a mean-field microkinetic model on optB88-vdW//rev-vdW-DF2 (worse than guessing on published processes) run on thermal Rh ALD (CpRh(COD) + NH₃) on Rh(111), doses: 10 Pa for 2 s then 100 Pa for 10 s, with 5 s purges, cod: 1,5-cyclooctadiene (remark: this model missed its lab check; the model has no sink for the precursor's carbon, so any that stays limits growth; self-limited growth; the cycles swing, perhaps falsely, and their mean is taken) finished: net growth per cycle (GPC) of Rh at 400 °C = 1.1 atoms/nm²